First-principles data

* hydroxylated rutile SnO2(110), with 4.7 terminal OH and 4.7 bridging OH per nm², etch step *Sn + *OH + HF(g) + HF(g) → *Sn-F + HF(g) + H2O(g) (HF turning OH into H2O, with a second HF as the proton's relay), 1.29 nm² cell: r2SCAN+rVV10 (remark: sensitive to the slab's thickness) Sn-F distance at the transition state (a bond that the reaction forms) 2.51 Å, F-H distance at the transition state (a bond that the reaction forms) 1.24 Å, O-H distance at the transition state (a bond that the reaction forms) 1.02 Å, F-H distance at the TS (shorter of the two bonds cleaved) 1.06 Å, F-H bond length at the saddle point, longer of two broken bonds 1.46 Å, scissile O–Sn bond length in the transition structure 2.35 Å